First-principles data

AlB3As4 (R3m), (11-20) surface, 3.5 Å film by r2SCAN+SOC -> electron affinity 4.0 eV
rhombohedral Cd3ZnS4 (R3m) by BEEF-vdW -> calculated electronic band gap 1.3 eV
rhombohedral Ga4AlAsSb4 (R3m), Al-site In (In_Al), 1 in 4 by HSE -> density of states N(E) averaged over approximately EF ± 0.4 eV 0.036 states/eV per atom
ZrTe2 (P63mc), sheet, 3 layers by DFT-LDA -> density of states N(E) averaged over approximately EF ± 0.2 eV 0.328 states/eV per atom
tetragonal Co3Si (I4/mmm), (100) face, 3.5 Å film by BLYP (remark: doubtful: it includes the strain energy of another functional's geometry) -> surface energy 1.8 J m⁻²
La2W2O9 (P-1), Hf substituting for La (site 2 of 2), 1 in 4 by SOGGA -> total spin moment per cell 0.999 μB, largest on-site spin moment 0.489 μB
Hf2Zr2Ti3N7 (R3m), Pb substituting for Ti (site 3 of 3), 11.1% Pb by r²SCAN -> a 3.183 Å, lattice parameter c 54.17 Å, average bond length at the dopant site (6 nearest neighbors) 2.511 Å, relative change in volume per atom 4.569 %
tetragonal LaAg2AlIn (P4/mmm) by optB86b-vdW (remark: doubtful: it includes the strain energy of another functional's geometry) -> enthalpy of formation -0.3 eV atom⁻¹
tetragonal FePt2 (I41/amd), (101) face, 7.6 Å film by r²SCAN -> magnetization M 1.4 μB/atom
trigonal NiSiP2 (P3m1) by vdW-DF3-opt1 -> density of states N(E) averaged over approximately EF ± 0.4 eV 0.371 states/eV per atom
tetragonal Fe2Ga8AlIn (I4/m) by PET-OMat-S (machine-learned potential) -> VRH shear modulus G 33.93 GPa, E_Hill 88.77 GPa, highest Γ-point phonon frequency of the simulation cell 405.5 cm⁻¹, Poisson's ratio (Hill) 0.308, longitudinal wave speed cL in a polycrystal 4.298 km/s, S-wave velocity of the polycrystalline material 2.263 km/s
hexagonal Hf4AuZnC2 (P-6m2) by r²SCAN -> a 3.269 Å, lattice parameter c 14.12 Å
orthorhombic KSc2F7 (Cmmm) by HSE -> a 6.561 Å, b-axis lattice constant 10.69 Å, lattice parameter c 4.058 Å
trigonal CsHgTlCl6 (P312), (11-20) face, 3.4 Å film by GGA-PBEsol -> electron affinity 4.3 eV
rhombohedral SrNiCuSi (R3m), (11-20) face, 10.1 Å film by DFT-LDA -> density of states N(E) averaged over approximately EF ± 0.2 eV 0.652 states/eV per atom
CaGe2O5 (Pbam), Nb substituting for Ge (6-fold site), 1 in 8 by r²SCAN -> calculated largest eigenvalue gap in the neighborhood of the Fermi level 2.860 eV, calculated occupied-unoccupied gap 0.434 eV
monoclinic In2B2Sb3As (Cm) by r2SCAN+rVV10 -> volume 24 Å³/atom
tetragonal BaGeAs2 (I-42d) by r2SCAN+D3(BJ)-ATM -> volume 28 Å³/atom
rhombohedral Sc2Se3 (R-3m), nanosheet, 2 layers by DFT-LDA -> electron affinity 5.2 eV
orthorhombic Al2O3 (Pbcn), Al-site vanadium, 6.25% V by HSE -> a 7.027 Å, b-axis lattice constant 4.811 Å, lattice parameter c 4.951 Å, average bond length at the dopant site (6 nearest neighbors) 2.001 Å, relative change in volume per atom 1.161 %
HfZrNb2N4 (P-6m2), B substituting for N (next to 3 Nb and 3 Zr), 1 in 16 by r²SCAN -> a 3.074 Å, lattice parameter c 11.06 Å, average bond length at the dopant site (6 nearest neighbors) 2.258 Å, relative change in volume per atom 1.008 %
Zr3FeAl3Si2 (P-62m) by GGA-PBEsol -> C33 240.5 GPa, C44 122.2 GPa, Poisson's ratio (Hill) 0.244, longitudinal wave speed cL in a polycrystal 6.914 km/s, S-wave velocity of the polycrystalline material 4.024 km/s, Debye temperature ΘD from the average sound velocity 525.6 K
cubic Rb2ScAgF6 (Fm-3m), neutral Ag on the Rb site (Ag_Rb), 30-atom cell by r²SCAN (remark: doubtful: the cell's symmetry or starting geometry may have kept it from a lower structure) -> calculated largest eigenvalue gap in the neighborhood of the Fermi level 1.844 eV, calculated occupied-unoccupied gap 1.844 eV
tetragonal Nb4GaGe (P4/mcc), (101) face, 6.0 Å film by vdW-DF2 -> density of states N(E) averaged over approximately EF ± 0.2 eV 0.889 states/eV per atom
hexagonal Zr6CuTe2 (P-62m) by PET-OMat-S (machine-learned potential) -> bulk modulus B 107 GPa
Sr4AuZn3 (Pmm2), Ni substituting for Au, 1 in 4 by GGA-PBEsol -> density of states N(E) averaged over approximately EF ± 0.4 eV 0.764 states/eV per atom
tetragonal Ag2ZnSiTe4 (I-42m), neutral Zn on the Si site (Zn_Si), 32-atom cell, from the pure elements by GGA-PBEsol -> energy of formation -0.3 eV
MoIr3 (P63/mmc), (10-10) surface, 4.7 Å film by r²SCAN -> work function Φ 4.9 eV
La2Pt4GaAl3 (P-4m2), neutral Al vacancy (5-fold site), 40-atom cell by r²SCAN -> average outward breathing displacement of the defect's nearest neighbours -0.015 Å, maximum host-atom displacement 0.321 Å
cubic La2IrPd (Fm-3m) by SOGGA (remark: doubtful: it includes the strain energy of another functional's geometry) -> enthalpy of formation -0.6 eV atom⁻¹
tetragonal Sc6Pd2Ga3Sn (I4mm) by GGA-PBEsol -> density of states N(E) averaged over approximately EF ± 0.4 eV 0.723 states/eV per atom, highest Γ-point phonon frequency of the simulation cell 270.0 cm⁻¹, mixing energy relative to Sc3PdGa2 and Sc3PdSn2 in the P4/mmm structure 19.12 meV per atom
tetragonal CrNi7 (P4/mmm), Cr-site vanadium, 1 in 4 by MACE-MPA-0 (machine-learned potential) -> substitution energy E_sub -0.9 eV